single Mo adatom on Ta(110) with Cr in a quarter of its top layer / PBEsol (remark: the added element's arrangement is assumed) / minimum adatom–Cr distance in the ground-state adsorption geometry: 2.14 Å / vertical adatom height in the most favourable adsorption site, referenced to the clean surface's outermost atom: 1.50 Å / Bader charge q in the most favorable site: -0.40 e / magnitude of the adatom's Hirshfeld magnetic moment (spin only) at the lowest-energy site: 0.02 μB
a single Ru adatom on Mo(110) with Cr in a quarter of its top layer / PBEsol (remark: the added element's arrangement is assumed) / minimum adatom–Cr distance in the ground-state adsorption geometry: 2.16 Å / vertical adatom height in the most favourable adsorption site, referenced to the clean surface's outermost atom: 1.60 Å / Bader charge q in the most favorable site: -0.58 e / magnitude of the adatom's Hirshfeld magnetic moment (spin only) at the lowest-energy site: 0.00 μB